Calculated properties

N12 run on Ca3WN3 in P63/m, (0001) surface plane, film thickness 10.0 Å finished: work function = 2.55 eV
MVS run on TiAgIn in P63/mmc, (11-20) surface plane, film thickness 9.3 Å finished: work function = 4.43 eV
DFT-r2SCAN run on Ti3Ga, film, in (111) orientation,, around 9 angstroms thick, outermost gallium swapped out for aluminum (remark: doubtful) finished: work function = 4.53 eV
DFT-PBEsol run on Mg2Y3Sc in P4/mmm, (101) surface plane, film thickness 13.9 Å (remark: doubtful: the cells may differ in a second way, such as a distortion that only some of them made, so their differences needn't come from the stated change) finished: work function = 3.27 eV
DFT-PBEsol run on TiMo2Ga2 in P4/mbm, (100) surface plane, film thickness 16.7 Å finished: work function = 4.40 eV
DFT-HSE06 run on Nb3Si2 in P4/mbm, (100) surface, 13.4 Å film finished: work function = 4.24 eV
DFT-PBEsol run on galena (PbS) in Fm-3m, (110) surface plane, film thickness 6.3 Å (remark: doubtful) finished: work function = 4.27 eV; vs expt.: PbS (Fm-3m): work function 4.8 eV
DFT-r2SCAN run on RbMo3Se3 in P63/m, (0001) surface plane, film thickness 11.2 Å finished: work function = 4.34 eV